Calculated properties

amorphous InGaZnO4, O atom (neighbours Ga at 2.02 Å (which has 5 O), In at 2.06 Å (5 O), In at 2.12 Å (5 O), Zn at 2.40 Å (5 O); 2.55 Å from the defect) at an O vacancy holding two H (charge 0; as two H on metals; the missing O was bonded to 1 In, 1 Ga and 1 Zn; nearest metals Ga at 1.8 Å, Zn at 2.2 Å, In at 2.3 Å, Zn at 2.8 Å and Ga at 3.6 Å); DFT-r2SCAN (remark: such values missed their lab check; a learned potential made the glass; includes a lasting rearrangement of the glass); quadrupole coupling C_Q of ¹⁷O 4.07 MHz; field-gradient asymmetry η 0.13